First-principles data

## aluminum nitride (AlN), strontium-for-aluminum substitution, charge +1, spin 1, about Cs symmetry, nucleus: N with 3 Al at 1.90 to 1.94 Å and 1 Sr at 2.30 Å, with the most spin, mean of 2 alike
HSE06 results
isotropic hyperfine parameter A_iso of ¹⁴N: 12.4 MHz
¹⁴N anisotropic hyperfine constant b (A∥ = a + 2b): 18.2 MHz
¹⁴N NQCC: 5.07 MHz
EFG asymmetry parameter η: 0.03
spin density integrated over the atom's Voronoi cell: 0.767 electrons
integrated s spin density inside the atomic PAW sphere: 0.018 electrons

## gallium(III) nitride (GaN), fluorine-cadmium pair (F_N–Cd_Ga), charge 0, spin 1/2, about C1 symmetry, nucleus: N with 3 Ga at 1.89 to 1.91 Å and 1 Cd at 2.16 Å, 3.82 Å from the atom with the most spin
HSE06 results
remark: this charge is never the stable one
isotropic hyperfine parameter A_iso of ¹⁴N: 12.6 MHz
¹⁴N anisotropic hyperfine constant b (A∥ = a + 2b): 1.73 MHz
¹⁴N NQCC: -0.81 MHz
EFG asymmetry parameter η: 0.19
spin density integrated over the atom's Voronoi cell: 0.036 electrons
integrated s spin density inside the atomic PAW sphere: 0.004 electrons

## β-silicon nitride, silicon-silicon pair (Si_N–Si_N), charge +1, spin 1/2, on the N site with 3 Si at a mean 1.73 Å and the N site with 3 Si at a mean 1.73 Å, about C3 symmetry, nucleus: N with 3 Si at 1.72 Å, 6.01 Å from the atom with the most spin
DD-PBE0 on HSE06 geometries results
remark: this charge is never the stable one
isotropic hyperfine parameter A_iso of ¹⁴N: 0.90 MHz
¹⁴N anisotropic hyperfine constant b (A∥ = a + 2b): 0.18 MHz
¹⁴N NQCC: -1.93 MHz
spin density integrated over the atom's Voronoi cell: 0.003 electrons

## BN [F-43m], Be on B's site next to a vacancy of N, charge -1, spin 1/2, about Cs symmetry, nucleus: N with 4 B at 1.54 to 1.56 Å, 1.54 Å from the atom with the most spin, mean of 2 alike
HSE06 results
isotropic hyperfine parameter A_iso of ¹⁴N: 4.45 MHz
¹⁴N anisotropic hyperfine constant b (A∥ = a + 2b): 1.33 MHz
¹⁴N NQCC: 0.18 MHz
EFG asymmetry parameter η: 0.34
spin density integrated over the atom's Voronoi cell: 0.023 electrons
integrated s spin density inside the atomic PAW sphere: 0.001 electrons

## baddeleyite-type hafnia, nitrogen-magnesium pair (N_O–Mg_Hf), charge 0, spin 1/2, on the O site with 3 Hf at a mean 2.08 Å, about C1 symmetry, nucleus: N with 1 O at 1.37 Å, 2 Hf at 2.21 to 2.24 Å and 1 Mg at 2.37 Å, part of the defect and with the most spin
PBEsol on HSE06 geometries results
isotropic hyperfine parameter A_iso of ¹⁴N: 19.5 MHz
¹⁴N anisotropic hyperfine constant b (A∥ = a + 2b): 32.2 MHz
¹⁴N NQCC: -6.20 MHz
spin density integrated over the atom's Voronoi cell: 0.631 electrons

## α-Al2O3 [R-3c], N on O's site next to Y on Al's site, charge 0, spin 1/2, about C1 symmetry, nucleus: N with 3 Al at 1.88 to 1.99 Å and 1 Y at 2.31 Å, part of the defect and with the most spin
r2SCAN on HSE06 geometries results
remark: in a test radical the isotropic part was over 25% off the all-electron value
isotropic hyperfine parameter A_iso of ¹⁴N: 45.6 MHz
¹⁴N anisotropic hyperfine constant b (A∥ = a + 2b): 38.6 MHz

## ordered Hf0.5Zr0.5O2 [Pc], tantalum-nitrogen pair (Ta_Hf–N_O), polar orthorhombic phase, Hf and Zr in alternate (001) planes, charge +1, spin 1/2, on the O site with 2 Hf and 1 Zr at a mean 2.11 Å, about C1 symmetry, nucleus: N with 1 Ta at 2.00 Å, 1 Hf at 2.25 Å and 1 Zr at 2.28 Å, part of the defect and with the most spin
HSE06 results
remark: this charge is never the stable one
isotropic hyperfine parameter A_iso of ¹⁴N: 21.1 MHz
¹⁴N anisotropic hyperfine constant b (A∥ = a + 2b): 36.9 MHz
¹⁴N NQCC: 5.58 MHz
EFG asymmetry parameter η: 0.08
spin density integrated over the atom's Voronoi cell: 0.830 electrons
integrated s spin density inside the atomic PAW sphere: 0.018 electrons

## Si2N2O [Cmc21], B on Si's site next to N on O's site, charge +1, spin 1/2, about C1 symmetry, nucleus: N with 3 Si at 1.66 to 1.75 Å, 2.99 Å from the atom with the most spin
r2SCAN on HSE06 geometries results
remark: in a test radical the isotropic part was over 25% off the all-electron value
isotropic hyperfine parameter A_iso of ¹⁴N: 1.91 MHz
¹⁴N anisotropic hyperfine constant b (A∥ = a + 2b): 1.07 MHz